First-principles data

Crystal	measured	Method	Bulk modulus B [GPa]
antifluorite diberyllium boride	bulk modulus = 124 GPa (298 K, adiabatic)	GGA-PBEsol	149